First-principles data

Within r²SCAN+rVV10//rev-vdW-DF2, the reaction Rh(cod)(Cp)* + O* → Rh(cyclo[CCHCHCHCH])(cod)* + OH* on Rh(100) (cod: 1,5-cyclooctadiene) (remark: the same calculation in rev-vdW-DF2 missed its lab check) is found to have an activation barrier from the separately adsorbed reactants of 0.87 eV.
the reaction Ru(dmpd)2* + H* → Ru(dmpd)* + Hdmpd* on Ru(0001) (Hdmpd: 2,4-dimethyl-1,3-pentadiene, dmpd: 2,4-dimethylpentadienyl) was studied in r²SCAN+rVV10//rev-vdW-DF2 (remark: the same calculation in rev-vdW-DF2 missed its lab check; the path may rise further; the barrier may be far too high, as the path may not begin at the reactant's lowest pose; only an estimate, as no saddle converged), where its activation barrier from the separately adsorbed reactants equals 0.62 eV.
the reaction Mo((CH3)3CN)2Cl2* + O* → Mo(CH3C(CH2)(CH3)N)((CH3)3CN)Cl2* + OH* on Mo(110) precovered with 9.1 O per nm² (surface cell area 1.75 nm²) was studied in optB88-vdW//rev-vdW-DF2 (remark: the same calculation in rev-vdW-DF2 missed its lab check on clean surfaces' barriers; an adsorbed state may be short-lived; it may split as it lands), where its activation barrier from the separately adsorbed reactants equals 1.81 eV.
the surface step IrCl₃* + Si* → IrCl₂* + SiCl* on an Ir(111) slab carrying 7.8 preadsorbed Si atoms per nm² (surface cell area 1.03 nm²) was studied in rev-vdW-DF2 (remark: this method missed its lab check on clean surfaces' barriers; the surface itself rearranges; a pose with a barely broken bond is lower; an adsorbed state may be short-lived; it may split as it lands; only an estimate, as no saddle converged; the top lies below the separated reactants or products), where its activation barrier from the separately adsorbed reactants equals -0.14 eV.
the reaction Co(iPr-amd)2* + H* → Co(iPr-amd)* + HiPr-amd* on Co/Si-terminated CoSi(100) precovered with 10.2 H per nm² (1.56 nm² cell, HiPr-amd: N,N'-diisopropylacetamidine, iPr-amd: N,N'-diisopropylacetamidinate) was studied in optB88-vdW//rev-vdW-DF2 (remark: the same calculation in rev-vdW-DF2 missed its lab check on clean surfaces' barriers; close to its periodic image, so may depend on the cell's size; the barrier may be far too high, as the path may not begin at the reactant's lowest pose), where its activation barrier from the separately adsorbed reactants equals 1.63 eV.
the reaction NH* + O* → OH* + N* on Al/Cu-terminated η2-CuAl(001) (axes b < c < a) was studied in optB88-vdW//rev-vdW-DF2 (remark: the same calculation in rev-vdW-DF2 missed its lab check), where its activation barrier from the separately adsorbed reactants equals 1.55 eV.
the Co(CH₂CHCH₂)(CO)₃* + O* → Co(CH₂CHCH₂)(CO)₂* + CO₂* step on the (0001) surface of Co was studied in optB88-vdW//rev-vdW-DF2 (remark: the same calculation in rev-vdW-DF2 missed its lab check; a ligand is bound by another atom than usual; the saddle is only one stage's, and another may be higher; DFT didn't follow the whole path), where its activation barrier from the separately adsorbed reactants equals 1.43 eV.
Within RPBE//rev-vdW-DF2, the reaction CoCl2* + SiI3* → CoCl* + SiClI3* on Co/Si-terminated CoSi2(110) (remark: close to its periodic image, so may depend on the cell's size; only an estimate, as no saddle converged) is found to have an activation barrier from the separately adsorbed reactants of 1.19 eV.
Within r²SCAN+rVV10//rev-vdW-DF2, the reaction Al(CH3CH(CH2)CH3)2* + ZrCpCl3* → Al(CH3CH(CH2)CH3)2Cl* + ZrCpCl2* on Al-terminated D023-ZrAl3(110) (remark: the same calculation in rev-vdW-DF2 missed its lab check; only an estimate, as no saddle converged) is found to have an activation barrier from the separately adsorbed reactants of 0.33 eV.
the reaction TiI4* + Al* → TiI3* + AlI* on Al-terminated γ-TiAl(110) precovered with 17.5 Al per nm² (surface cell area 1.37 nm²) was studied in r²SCAN+rVV10//rev-vdW-DF2 (remark: the same calculation in rev-vdW-DF2 missed its lab check on clean surfaces' barriers; the energy of spin polarization is rev-vdW-DF2's; an adsorbed state may be short-lived; it may split as it lands; the slab's lower magnetic state isn't used), where its activation barrier from the separately adsorbed reactants equals 0.22 eV.
the conversion of Zn(C₂H₅)* + H* to Zn* + C₂H₆* over the platinum (111) surface was studied in optB88-vdW//rev-vdW-DF2 (remark: the same calculation in rev-vdW-DF2 missed its lab check), where its activation barrier from the separately adsorbed reactants equals 0.90 eV.
the reaction of adsorbed Zn(C₂H₅)₂ with adsorbed WOF₄ to form adsorbed Zn(C₂H₅)₂F and WOF₃ on W(110) was studied in r²SCAN+rVV10//rev-vdW-DF2 (remark: the same calculation in rev-vdW-DF2 missed its lab check; only an estimate, as no saddle converged; further bonds break past the saddle), where its activation barrier from the separately adsorbed reactants equals 2.35 eV.
the reaction MoCl5* + SiCl3* → MoCl4* + SiCl4* on Mo/Si-terminated tetragonal MoSi2(110) was studied in r²SCAN+rVV10//rev-vdW-DF2 (remark: the same calculation in rev-vdW-DF2 missed its lab check), where its activation barrier from the separately adsorbed reactants equals 0.78 eV.
the reaction Cu(CH3)* + H* → Cu* + CH4* on Al/Cu-terminated θ-CuAl2(101) was studied in RPBE//rev-vdW-DF2, where its activation barrier from the separately adsorbed reactants equals 1.10 eV.